We ran DFT-r2SCAN on the 36 In atoms in amorphous 3:2:1 indium-gallium-zinc oxide (undefected host, quenched structure no. 7) (remark: not checked against measurements; a learned potential made the glass) and found that its mean In 1s core-level binding-energy shift in the initial-state approximation for the 13 sites bonded to 5 O, with respect to the mean of all In sites is 0.17 eV and its mean In 1s core-level binding-energy shift in the initial-state approximation for the 22 sites bonded to 6 O, with respect to the mean of all In sites is -0.11 eV.